[PBE0-D3(BJ)/SMD//B3LYP-D4 with 12 explicit outer waters] the aqueous equilibrium [Ru(H2O)6]²⁺ + C2H2N3⁻ ⇌ [Ru(C2H2N3)(H2O)5]⁺ + H2O, ligand, in any protonation state: 1,2,4-triazole (remark: the same calculation in ωB97M-V/SMD missed its lab check; the method's mean absolute error on like measurements is 2.2 log units; a structure keeps a stray imaginary mode): log10 of the binding constant at 25 °C = 14.3
[DLPNO-CCSD(T)/CBS//B3LYP-D4 plus ωB97M-V/SMD solvation with no outer waters] [CoF3(H2O)3] + F⁻ = [CoF4(H2O)2]⁻ + H2O in water (remark: the same calculation in ωB97M-V/SMD missed its lab check; the method's mean absolute error on like measurements is 9.5 log units): log10 of the binding constant at 25 °C = 13.5
[PBE0-D3(BJ)/SMD//B3LYP-D4 with 12 explicit outer waters] the aqueous equilibrium [Cu(H2O)4]⁺ + C2O4²⁻ ⇌ [Cu(C2O4)(H2O)]⁻ + 3 H2O, ligand, in any protonation state: oxalate (remark: the same calculation in ωB97M-V/SMD missed its lab check; the method's mean absolute error on like measurements is 2.2 log units): log10 of the binding constant at 25 °C = 3.9
[ωB97M-V/C-PCM//B3LYP-D4 with no outer waters] the aqueous equilibrium [Ag(H2O)5]⁺ + C2O4²⁻ ⇌ [Ag(C2O4)(H2O)2]⁻ + 3 H2O, ligand, in any protonation state: oxalate (remark: the same calculation in ωB97M-V/SMD missed its lab check; a structure keeps a stray imaginary mode): log10 of the binding constant at 25 °C = 8.9
[DLPNO-CCSD(T)/CBS//B3LYP-D4 plus ωB97M-V/SMD solvation with no outer waters] aqueous equilibrium [Cu(H2O)4]⁺ + S2O3²⁻ ⇌ [Cu(S2O3)(H2O)3]⁻ + H2O, ligand, in any protonation state: thiosulfate (remark: the same calculation in ωB97M-V/SMD missed its lab check; the method's mean absolute error on like measurements is 9.5 log units): log10 of the binding constant at 25 °C = 15.7
[ωB97M-V/SMD//B3LYP-D4 with no outer waters] the aqueous equilibrium [RuF(H2O)5]²⁺ + F⁻ ⇌ [RuF2(H2O)4]⁺ + H2O (remark: this method missed its lab check; the method's mean absolute error on like measurements is 8.1 log units): log10 of the binding constant at 25 °C = 18.5, standard Gibbs energy of reaction at 25 °C = -105.3 kJ/mol
[ωB97M-V/SMD//B3LYP-D4 with 12 explicit outer waters] the aqueous equilibrium [In(H2O)6]³⁺ + H2NSO3⁻ ⇌ [In(H2NSO3)(H2O)5]²⁺ + H2O, ligand, in any protonation state: sulfamate (remark: this method missed its lab check; the method's mean absolute error on like measurements is 1.8 log units): log10 of the binding constant at 25 °C = -0.8, standard Gibbs energy of reaction at 25 °C = 4.3 kJ/mol
[PBE0-D3(BJ)/SMD//B3LYP-D4 with no outer waters] [Ga(NH2OH)(H2O)5]^3+ + NH2OH <=> [Ga(NH2OH)2(H2O)4]^3+ + H2O (aqueous), ligand, in any protonation state: hydroxylamine (remark: the same calculation in ωB97M-V/SMD missed its lab check; the method's mean absolute error on like measurements is 8.8 log units): log10 of the binding constant at 25 °C = 5.8
[PBE0-D3(BJ)/SMD//B3LYP-D4 with no outer waters] the aqueous equilibrium [Ga(H2O)6]³⁺ + C7H3NO4²⁻ ⇌ [Ga(C7H3NO4)(H2O)3]⁺ + 3 H2O, ligand, in any protonation state: dipicolinate (remark: the same calculation in ωB97M-V/SMD missed its lab check; the method's mean absolute error on like measurements is 8.8 log units): log10 of the binding constant at 25 °C = 31.0
[PBE0-D3(BJ)/SMD//B3LYP-D4 with no outer waters] reaction [Ru(H2O)6]³⁺ + C5HF6O2⁻ ⇌ [Ru(C5HF6O2)(H2O)4]²⁺ + 2 H2O in aqueous solution, ligand, in any protonation state: hexafluoroacetylacetonate (remark: the same calculation in ωB97M-V/SMD missed its lab check; the method's mean absolute error on like measurements is 8.8 log units): log10 of the binding constant at 25 °C = 16.4
[ωB97M-V/C-PCM//B3LYP-D4 with no outer waters] [SnF4(H2O)2] + F⁻ = [SnF5(H2O)]⁻ + H2O in water (remark: the same calculation in ωB97M-V/SMD missed its lab check): log10 of the binding constant at 25 °C = 22.9
[PBE0-D3(BJ)/SMD//B3LYP-D4 with 12 explicit outer waters] anation of [Ru(H2O)6]³⁺ by C2H3O2⁻ in aqueous medium to yield [Ru(C2H3O2)(H2O)5]²⁺ and H2O, ligand, in any protonation state: acetate (remark: the same calculation in ωB97M-V/SMD missed its lab check; the method's mean absolute error on like measurements is 2.2 log units; a structure keeps a stray imaginary mode): log10 of the binding constant at 25 °C = 5.4
[PBE0-D3(BJ)/SMD//B3LYP-D4 with no outer waters] ligand exchange reaction [Co(H2O)6]²⁺ + C2H4N4 → [Co(C2H4N4)(H2O)5]²⁺ + H2O in water, ligand, in any protonation state: 3-amino-1,2,4-triazole (remark: the same calculation in ωB97M-V/SMD missed its lab check; the method's mean absolute error on like measurements is 8.8 log units): log10 of the binding constant at 25 °C = 3.4
[ωB97M-V/SMD//B3LYP-D4 with 12 explicit outer waters] aqueous-phase ligand exchange [Mn(H2O)6]²⁺ + HO2⁻ → [Mn(HO2)(H2O)5]⁺ + H2O, ligand, in any protonation state: peroxide (remark: this method missed its lab check; the method's mean absolute error on like measurements is 1.8 log units): log10 of the binding constant at 25 °C = 3.3, standard Gibbs energy of reaction at 25 °C = -18.7 kJ/mol
[ωB97M-V/SMD//B3LYP-D4 with no outer waters] reaction [Au(CH4N2S)(H2O)]⁺ + CH4N2S ⇌ [Au(CH4N2S)2]⁺ + H2O in aqueous solution, ligand, in any protonation state: thiourea (remark: this method missed its lab check; the method's mean absolute error on like measurements is 8.1 log units): log10 of the binding constant at 25 °C = 12.9, standard Gibbs energy of reaction at 25 °C = -73.7 kJ/mol
[ωB97M-V/SMD//B3LYP-D4 with 12 explicit outer waters plus a DLPNO-CCSD(T) correction found without them] aqueous-phase ligand exchange [Zn(C3H2O4)(H2O)4] + C3H2O4²⁻ → [Zn(C3H2O4)2(H2O)]²⁻ + 3 H2O, ligand, in any protonation state: malonate (remark: the same calculation in ωB97M-V/SMD missed its lab check; the method's mean absolute error on like measurements is 2.3 log units): log10 of the binding constant at 25 °C = 2.9
[r2SCAN-D4/SMD//B3LYP-D4 with no outer waters] the aqueous equilibrium [Au(H2O)4]³⁺ + C2H3N3 ⇌ [Au(C2H3N3)(H2O)3]³⁺ + H2O, ligand, in any protonation state: 1,2,4-triazole (remark: the same calculation in ωB97M-V/SMD missed its lab check; the method's mean absolute error on like measurements is 8.8 log units): log10 of the binding constant at 25 °C = 16.0
[PBE0-D3(BJ)/SMD//B3LYP-D4 with 12 explicit outer waters] the aqueous equilibrium [Co(H2O)6]³⁺ + SO4²⁻ ⇌ [Co(SO4)(H2O)5]⁺ + H2O, ligand, in any protonation state: sulfate (remark: the same calculation in ωB97M-V/SMD missed its lab check; the method's mean absolute error on like measurements is 2.2 log units): log10 of the binding constant at 25 °C = 8.9
[ωB97M-V/SMD//B3LYP-D4 with no outer waters] aqueous equilibrium [Cd(HO2)2(H2O)4] + HO2⁻ ⇌ [Cd(HO2)3(H2O)2]⁻ + 2 H2O, ligand, in any protonation state: peroxide (remark: this method missed its lab check; the method's mean absolute error on like measurements is 8.1 log units): log10 of the binding constant at 25 °C = 6.7, standard Gibbs energy of reaction at 25 °C = -38.3 kJ/mol
[ωB97M-V/C-PCM//B3LYP-D4 with no outer waters] C6H4O2²⁻ coordination to aqueous [Fe(C6H4O2)(H2O)4]⁺ forming [Fe(C6H4O2)2(H2O)2]⁻ with loss of 2 H2O, ligand, in any protonation state: catecholate (remark: the same calculation in ωB97M-V/SMD missed its lab check; a ligand is largely a radical, so the oxidation state is only formal): log10 of the binding constant at 25 °C = 35.0
[PBE0-D3(BJ)/SMD//B3LYP-D4 with no outer waters] the aqueous equilibrium [Zn(H2O)6]²⁺ + C4H4O6²⁻ ⇌ [Zn(C4H4O6)(H2O)5] + H2O, ligand, in any protonation state: L-tartrate (remark: the same calculation in ωB97M-V/SMD missed its lab check; the method's mean absolute error on like measurements is 8.8 log units): log10 of the binding constant at 25 °C = 8.8
[ωB97M-V/SMD//B3LYP-D4 with no outer waters] solution-phase equilibrium C7H3NO4²⁻ + [Ni(H2O)6]²⁺ ⇌ [Ni(C7H3NO4)(H2O)3]⁰ + 3 H2O (solvent: water), ligand, in any protonation state: dipicolinate (remark: this method missed its lab check; the method's mean absolute error on like measurements is 8.1 log units): log10 of the binding constant at 25 °C = 19.7, standard Gibbs energy of reaction at 25 °C = -112.5 kJ/mol
[ωB97M-V/SMD//B3LYP-D4 with 12 explicit outer waters] the aqueous equilibrium [Ga(C2H3O2)(H2O)5]²⁺ + C2H3O2⁻ ⇌ [Ga(C2H3O2)2(H2O)4]⁺ + H2O, ligand, in any protonation state: acetate (remark: this method missed its lab check; the method's mean absolute error on like measurements is 1.8 log units; a structure keeps a stray imaginary mode): log10 of the binding constant at 25 °C = 3.5, standard Gibbs energy of reaction at 25 °C = -19.9 kJ/mol
[ωB97M-V/SMD//B3LYP-D4 with no outer waters] solution-phase equilibrium C2O4²⁻ + [Fe(H2O)6]²⁺ ⇌ [Fe(C2O4)(H2O)4]⁰ + 2 H2O (solvent: water), ligand, in any protonation state: oxalate (remark: this method missed its lab check; the method's mean absolute error on like measurements is 8.1 log units): log10 of the binding constant at 25 °C = 13.7, standard Gibbs energy of reaction at 25 °C = -78.2 kJ/mol